Calculated properties

| compound | space group | case | functional | remark | defect formation enthalpy ΔH_f [eV] |
|---|---|---|---|---|---|
| Ti₃Ir₂NiInAl₂ | Amm2 | neutral antisite Al on the Ir sublattice, 27-atom supercell, referenced to the pure elements | OFR2 | doubtful: it includes the strain energy of another functional's geometry | 1.58 |
| MgCdZn₂O₄ | R3m | neutral Cd monovacancy, 32-atom supercell, referenced to the pure elements | PBEsol+D3(BJ) | doubtful: it includes the strain energy of another functional's geometry | 5.42 |
| beta-Li₃VF₆ | - | neutral F monovacancy (site 1 of 9), 60-atom supercell, referenced to the pure elements | DFT-r2SCAN | - | 5.37 |
| In₅GaSe₃S₃ | P1 | neutral In interstitial, 36-atom supercell, referenced to the pure elements | vdW-DF2 | doubtful: it includes the strain energy of another functional's geometry | 2.29 |
| Sn₄S₃Se₄Te | Pm | neutral antisite S on the Se sublattice (site 2 of 4), 24-atom supercell, referenced to the pure elements | rVV10 | - | -0.27 |
| ordered InP₀.₆₂₅As₀.₃₇₅ | P3m1 | neutral antisite In on the P sublattice (site 1 of 5), 48-atom supercell, referenced to the pure elements | DFT-PBEsol | - | 2.36 |
| ZrPdAs | P31m | neutral antisite Pd on the Zr sublattice, 27-atom supercell, referenced to the pure elements | DFT-r2SCAN | - | 1.17 |
| Zn6S3Se2Te | Cm | neutral Te-on-S antisite (site 1 of 3), 36-atom cell, from the pure elements | DFT-HSE06 | - | 0.93 |
| TaNbMo4P6 | P-6m2 | neutral Mo-on-Ta antisite, 48-atom cell, from the pure elements | SOGGA | doubtful: it includes the strain energy of another functional's geometry | 0.50 |
| MgPbSe2 | P-1 | neutral Se vacancy (next to 3 Mg and 3 Pb), 32-atom cell, from the pure elements | DFT-PBEsol | - | 2.45 |
| Ba₄IrCuZn₂ | P6̄m2 | neutral Cu monovacancy, 32-atom supercell, referenced to the pure elements | DFT-HSE06 | doubtful: it includes the strain energy of another functional's geometry | 0.64 |
| Cs2RbFeF6 | Fm-3m | neutral Li interstitial, 30-atom cell, from the pure elements | DFT-PBEsol | - | -1.39 |